PET-OMAD-S (machine-learned potential) gives HfMoTiN3 (P-3m1, No. 164) an elastic constant C44 of 165.6 GPa, an isotropic Poisson ratio (VRH) of 0.348, a longitudinal wave speed c_L in a polycrystal of 6.231 km s⁻¹, a speed of sound (shear waves, polycrystal) of 3.011 km s⁻¹ and an elastic Debye temperature θ_D of 464.2 K. r2SCANh gives MgAl2O4 (Cmcm) (-0.5% uniaxial strain along [001]) a computed E_g (direct) of 7.139 eV. DFT (PBEsol) gives MgWCl6 (R-3, No. 148) a N(E) within ~0.2 eV of E_F of 1.236 states/eV per atom, a G_H of 20.52 GPa, a Hill Young's modulus E_H of 49.93 GPa, an elastic constant C11 of 50.61 GPa, an elastic constant C12 of 9.98 GPa and an elastic constant C13 of 21.04 GPa. DFT (r2SCAN) predicts that Ba2CaSnSe4 (P2/m, No. 10) has a unit cell dimension a of 7.722 Å, a unit-cell edge length b of 4.471 Å, a length of lattice vector c of 7.780 Å, a mass per unit volume of 4.911 g/cm^3, a mean NN distance of 3.107 Å and a β angle of the conventional unit cell of 109.4 deg.